Calculated properties

r2SCAN meta-GGA gives interstitial beryllium diffusion in RuSi (space group Pm$\bar{3}$m) a Bader charge of Be (in the lowest state) of 1.39 e, a magnetic moment of Be (in the lowest state) of 0 μB, a relaxation volume (in the lowest state) of 13.2 Å³, a shortest Be-Si distance (in the lowest state) of 1.93 Å and a shortest Be-Ru distance (in the lowest state) of 2.15 Å.

r2SCAN meta-GGA predicts that the beryllium–germanium complex ($\mathrm{Be_{Al}}$–$\mathrm{Ge_{Al}}$) in wurtzite AlN (space group P6$_3$mc) (charge 0, atom: Be with 4 N at 1.80 to 1.92 Å, part of the defect) has a Bader charge of Be (ground state) of 1.71 e.

r2SCAN meta-GGA predicts that an interstitial beryllium atom in IrO$_2$ (space group P4$_2$/mnm) has a Bader charge of Be of 1.75 e, a magnetic moment of Be of 0 μB, a relaxation volume of 7.0 Å³ and a shortest Be-O distance of 1.64 Å.

r2SCAN meta-GGA predicts that vacancy-mediated migration of beryllium in Nb$_2$N (space group P$\bar{3}$1m) (substituting for Nb, as a complex with a vacant Nb site) has a Bader charge of Be (in the lowest state) of 1.55 e, a magnetic moment of Be (in the lowest state) of 0 μB, a relaxation volume (in the lowest state) of -5.7 Å³ and a shortest Be-N distance (in the lowest state) of 1.64 Å.

r2SCAN meta-GGA predicts that vacancy-mediated migration of beryllium in Mo$_3$Si (space group Pm$\bar{3}$n) (substituting for Mo, as a complex with a vacant Mo site) has a Bader charge of Be (at the transition state) of 1.34 e, a magnetic moment of Be (at the transition state) of 0 μB, a relaxation volume (at the transition state) of -9.0 Å³, a shortest Be-Si distance (at the transition state) of 2.37 Å and a shortest Be-Mo distance (at the transition state) of 2.39 Å.